According to LDA, LaYSc2O6 (#164) (+1.5% biaxial strain parallel to (0001)) has a lattice constant a of 3.666 Å, a lattice constant c of 11.85 Å, a density of 4.982 g/cm³, a mean distance to the nearest neighbour of 2.080 Å, a shortest distance from O to its first shell of neighbours of 1.970 Å and a longest distance from O to its first shell of neighbours of 2.117 Å.
According to r²SCAN+rVV10, WSTe (#187) (3 GPa) (remark: doubtful: the gap is so narrow that the bands may be crossed or inverted) has a calculated band gap of 0.14 eV.